Computed values

amorphous SiO₂ slab carrying 4.1 F atoms per nm² of surface, etch step (*O)2SiF2 + HF(g) + HF(g) → (*O)SiF3 + *OH + HF(g) (HF breaking the Si-O back bond, with a second HF as the proton's relay; once the site has reacted with 1 HF), Si center, neighbors before reaction F (1.56 Å), F (1.57 Å), O (1.60 Å) and O (1.60 Å), scission of the 1.60 Å bond, 1.45 nm² cell by transition-state theory on HSE06-D3(BJ)//r2SCAN+rVV10 with a CCSD(T) cluster correction (remark: r2SCAN+rVV10 missed its lab check on barriers; a higher saddle may lie on the way; one patch of a glass that a learned potential made; one site of one small amorphous model; the surface is metastable, as it has a lower form) => log10(k/s⁻¹) for barrier crossing from the adsorbed state at 25 °C -5.5, log10(k/s⁻¹) for barrier crossing from the adsorbed state at 250 °C 1.9, log10(k/s⁻¹) for barrier crossing from the adsorbed state at 600 °C 5.7